PBEsol (partly with r2SCAN force constants) + T-matrix and Boltzmann transport run on 4H-SiC (#186), In_{Si}, 4H polytype, Si(h) site, q = -1, no phonon-carrier scattering, defect concentration 1×10²⁰ cm⁻³, directionally averaged (remark: the same calculation in r2SCAN missed its lab check on dopants that give free carriers; from a small supercell, whose images affect the defect strongly) finished: lattice thermal conductivity κL at room temperature in the mass-only approximation for defect scattering = 164 W/(m·K)